Computed values

HfO2 (Pca21), C on O's site next to Sc on Hf's site, charge +2, at a 3-fold site of O, C1 symmetry, local vibrational mode: the highest of 2
functional: DFT-r2SCAN
remark: its lab check passed, but had no case like this
ω_harm: 1069 cm-1
harmonic LVM frequency (defect carbon as ¹³C instead of ¹²C): 1041 cm-1

α-cristobalite SiO2(101) with a single-silanol density of 4.9 nm⁻², band of the O-H stretch of weakly hydrogen-bonded OH bonded to Hf and Si (one mode per cell) at the reacting site after the step O-Hf(OMe)3* + H2S → O-Hf(OMe)2(SH)* + MeOH (earlier: Hf(OMe)4 monomer binds at O-H and loses OMe as MeOH), in-plane cell area of 1.6 nm²
functional: DFT-PBEsol
remark: such values missed their lab check in r2SCAN+rVV10; the product may have lower forms
harmonic vibrational wavenumber ν̃: 3315 cm-1

Si0.5Ge0.5(100)-(2×1), with one H on each dimer atom, band of the symmetric C-H stretch of CH2 bonded to C and N (one mode per cell) at the reacting site after the step Si-H* + Hf(NEtMe)4 → Si-Hf(NEtMe)3* + HNEtMe, 1.2 nm² cell
functional: r2SCAN+rVV10
remark: one random arrangement of the alloy; the product may have lower forms
harmonic vibrational wavenumber ν̃: 2906 cm-1
0→1 transition wavenumber (Morse oscillator estimate): 2770 cm-1
harmonic vibrational frequency upon H-to-D isotopic substitution: 2111 cm-1

otherwise H-covered Si(110), gain peak (mostly the symmetric C-H stretch of CH3 bonded to Si) in the infrared difference spectrum (after less before, reacting groups only, field normal to the surface, 20 cm-1 line width) of the step SiH3CH3(g) → SiH2CH3* + H* (at two bonded surface atoms (bare Ge and bare Ge)), 1.3 nm² cell
functional: r2SCAN+rVV10
remark: the product may have lower forms
harmonic vibrational wavenumber ν̃: 3015 cm-1

AlN(10-10) surface with each top-layer Al capped by one OH and each top-layer N by one H, gain peak (mostly the umbrella of CH3 bonded to Si) in the infrared difference spectrum (after less before, reacting groups only, field normal to the surface, 20 cm-1 line width) of the step O-H* + SiMe3(NMe2) → O-SiMe3* + HNMe2, in-plane cell area of 0.9 nm²
functional: r2SCAN+rVV10
remark: the product may have lower forms
harmonic vibrational wavenumber ν̃: 1267 cm-1

hydroxylated α-Al2O3(0001) slab bearing 15.3 bridging OH per square nanometer of surface, band of the bend of OH bonded to two Al and Ru (the higher in wavenumber of 2 such; one mode per cell) at the reacting site after the step Ru(dmbd)(CO)3 → Ru(dmbd)(CO)2* + CO (dmbd = 2,3-dimethylbutadiene), in-plane cell area of 1.4 nm²
functional: DFT-PBEsol
remark: such values missed their lab check in r2SCAN+rVV10; the product may have lower forms
harmonic vibrational wavenumber ν̃: 1126 cm-1

baddeleyite (ZrO2), Be(Zr), charge -2, C1 symmetry, local vibrational mode: the 2nd highest of 2
functional: HSE06 at r2SCAN's lattice
remark: its lab check passed, but had no case like this; may lie within the host's longitudinal optical band
ω_harm: 866 cm-1

Ru(0001), with a quarter layer of O in hcp hollows (2×2), band of the antisymmetric deformation of CH3 bonded to N (the lower in wavenumber of 2 such; one mode per cell) at the reacting site after the step Ti(NMe2)4 → Ti(NMe2)3* + NMe2*, 1.0 nm² cell
functional: r2SCAN+rVV10
remark: such values missed their lab check in r2SCAN+rVV10; the product may have lower forms
harmonic vibrational wavenumber ν̃: 1357 cm-1
harmonic vibrational frequency upon H-to-D isotopic substitution: 972 cm-1

cubic Sc2O3 (Ia-3), H(i)-H(i) associate, charge 0, C1 symmetry, local vibrational mode: the 3rd highest of 4, mainly a rattling of the whole H2 molecule
functional: PBEsol at r2SCAN's lattice
remark: the structure may be metastable in r2SCAN
ω_harm: 859 cm-1

Rh(111) with no preadsorbed species, band of the bend of CH bonded to two C and Ru (the 2nd highest in wavenumber of 6 such; one mode per cell) at the reacting site after the step RuCp2 → Ru(C5H5)* + C5H5*, in-plane cell area of 1.0 nm²
functional: r2SCAN+rVV10
remark: such values missed their lab check in r2SCAN+rVV10; the product may have lower forms
harmonic vibrational wavenumber ν̃: 1272 cm-1
harmonic vibrational frequency upon H-to-D isotopic substitution: 999 cm-1

diamond-cubic Ge, P(Ge)-Al(Ge) associate, at the measured lattice, charge 0, C3v symmetry, local vibrational mode: the 2nd highest of 3, 2-fold degenerate
functional: DFT-PBEsol
harmonic wavenumber for a supercell of 64 lattice sites with single-k-point sampling: 364 cm-1

wurtzite GaN (P63mc), B on Ga's site next to Ca on Ga's site, charge 0, Cs symmetry, local vibrational mode: the highest of 9, mainly a stretch of N-B
functional: HSE06 at r2SCAN's lattice
ω_harm: 1146 cm-1

a-Si2N2O with NH2, OH and NH surface densities of 1.7, 3.4 and 3.4 nm⁻², band of the antisymmetric Si-N stretch of NH bonded to two Si (mixed with the Si-N stretch of NH2 bonded to Si; 3 modes per cell), in-plane cell area of 1.2 nm²
functional: DFT-PBEsol
remark: such values missed their lab check in r2SCAN+rVV10; one small patch, and a learned potential made the glass
intensity-weighted band centre (harmonic): 887 cm-1

Al(111) with no preadsorbed species, band of the Al-F stretch of F bonded to Al and Mo (the lower in wavenumber of 2 such; 3 modes per cell) at the reacting site after the step MoF6 → MoF5* + F*, in-plane cell area of 1.1 nm²
functional: DFT-PBEsol
remark: such values missed their lab check in r2SCAN+rVV10; the product may have lower forms
intensity-weighted band centre (harmonic): 508 cm-1

amorphous InGaZnO4 surface with 6.9 OH groups per nm², band of the bend of OH bonded to Ga and In (the 3rd highest in wavenumber of 3 such; one mode per cell) at the reacting site after the step O-H* + O-SiH2(NEt2)* → (O)2SiH2* + HNEt2 (earlier: SiH2(NEt2)2 binds at O-H and loses NEt2 as HNEt2), in-plane cell area of 1.2 nm²
functional: DFT-PBEsol
remark: such values missed their lab check in r2SCAN+rVV10; one small patch, and a learned potential made the glass; the product may have lower forms
harmonic vibrational wavenumber ν̃: 857 cm-1

Ir(111) with no preadsorbed species, band of the Ir-O stretch of O bonded to Ir and Mo (mixed with the Mo-Cl stretch of Cl bonded to Ir and Mo; one mode per cell) at the reacting site after the step MoO2Cl2 → MoOCl2* + O*, in-plane cell area of 1.0 nm²
functional: r2SCAN+rVV10
remark: such values missed their lab check in r2SCAN+rVV10; the product may have lower forms
harmonic vibrational wavenumber ν̃: 321 cm-1

cubic BAs (F-43m), C on As's site next to C on As's site, charge 0, Cs symmetry, local vibrational mode: the highest of 12 found about its light atoms, mainly a stretch of B-C
functional: RPBE at r2SCAN's lattice
remark: the structure may be metastable in r2SCAN; further local modes may be missing
harmonic wavenumber for a supercell of 64 lattice sites with single-k-point sampling: 917 cm-1

2H-WSe2 (P6_3/mmc), Ta(W)-O(Se) associate, 2H polytype, at the measured lattice, charge -1, Cs symmetry, local vibrational mode: the highest of 4
functional: DFT-PBEsol
ω_harm: 509 cm-1

Cu2O (Pn-3m), interstitial H, charge 0, D2d symmetry, local vibrational mode: the 2nd highest of 2 found about its light atoms, 2-fold degenerate
functional: RPBE at r2SCAN's lattice
remark: its lab check passed, but had no case like this; may lie within the host's longitudinal optical band
ω_harm: 713 cm-1

clean Si0.25Ge0.75(001)-2×1, band of the Si-Si stretch of SiH2 bonded to C and Si (mixed with the motion of the slab's own bonds; one mode per cell) at the reacting site after the step SiH3CH3(g) → SiH2CH3* + H* (at the two atoms of one dimer (bare Si and bare Si)), 2.5 nm² cell
functional: DFT-PBEsol
remark: the product may have lower forms
harmonic vibrational wavenumber ν̃: 448 cm-1

β-Ga2O3 (C2/m), Fe(Ga)-Be(Ga) associate, charge 0, at a 6-fold site of Ga and a 4-fold site of Ga, C1 symmetry, local vibrational mode: the highest of 2
functional: HSE06 at r2SCAN's lattice
remark: its lab check passed, but had no case like this
ω_harm: 918 cm-1

4H-SiC, vanadium substitutional on silicon adjacent to a phosphorus substitutional on silicon, 4H polytype, charge 0, C1 symmetry, local vibrational mode: the only one, mostly of atoms other than the defect's P, in a phonon gap
functional: PBEsol at r2SCAN's lattice
remark: its lab check passed, but had no case like this
ω_harm: 656 cm-1

bare Mo(110), band of the C-C stretch of C bonded to two C and two Mo (mixed with the bend of CH bonded to two C and two Mo; C-C stretch of CH bonded to two C and Mo; one mode per cell) at the reacting site after the step C5H5* → C5H4* + H* (earlier: Cp is adsorbed alone), 1.1 nm² cell
functional: rev-vdW-DF2
remark: such values missed their lab check in r2SCAN+rVV10; the product may have lower forms
harmonic vibrational wavenumber ν̃: 1246 cm-1

diamond (C), H(i)-S(C) associate, charge 0, Cs symmetry, local vibrational mode: the 3rd highest of 3, a bend or wag of H across its bond to S
functional: PBEsol at r2SCAN's lattice
ω_harm: 1771 cm-1

W(110) with no preadsorbed species, band of the bend of CH bonded to two C and W (mixed with the C-C stretch of CH bonded to two C and W; the 7th highest in wavenumber of 7 such; 3 modes per cell) at the reacting site after the step aniline → NHPh* + H* (aniline dissociates at a bond to H), in-plane cell area of 1.1 nm²
functional: DFT-PBEsol
remark: such values missed their lab check in r2SCAN+rVV10; the product may have lower forms
intensity-weighted band centre (harmonic): 694 cm-1

zinc-blende AlAs (F-43m), Te(As)-Si(Al) associate, charge 0, C3v symmetry, local vibrational mode: the 3rd highest of 3, in a phonon gap
functional: RPBE at r2SCAN's lattice
remark: its lab check passed, but had no case like this
harmonic wavenumber for a supercell of 64 lattice sites with single-k-point sampling: 245 cm-1

Ta(110) with no preadsorbed species, band of the bend of CH bonded to two C and two Ta (the 2nd highest in wavenumber of 9 such; 2 modes per cell) at the reacting site after the step RuCp2 → Ru(C5H5)* + C5H5*, in-plane cell area of 1.2 nm²
functional: r2SCAN+rVV10
remark: such values missed their lab check in r2SCAN+rVV10; the product may have lower forms
intensity-weighted band centre (harmonic): 1240 cm-1
harmonic vibrational frequency upon H-to-D isotopic substitution: 1013 cm-1

MgO (Fm-3m), B on Mg's site next to Sc on Mg's site, charge +1, Cs symmetry, local vibrational mode: the 3rd highest of 3
functional: DFT-r2SCAN
remark: its lab check passed, but had no case like this
ω_harm: 760 cm-1
ω_harm (defect B: ¹¹B → ¹⁰B): 781 cm-1
¹⁸O-labelled mode wavenumber in the harmonic approximation (label replacing one ¹⁶O at 1.55 Å from the B of the defect): 756 cm-1

β-Si3N4(10-10) with NH2 and NH coverages of 4.5 and 4.5 nm⁻², band of the rock of NH2 bonded to Si (one mode per cell) at the reacting site after the step N-H* + SiMe3(NMe2) → N-SiMe3* + HNMe2, in-plane cell area of 1.3 nm²
functional: rev-vdW-DF2
remark: such values missed their lab check in r2SCAN+rVV10; the product may have lower forms
harmonic vibrational wavenumber ν̃: 926 cm-1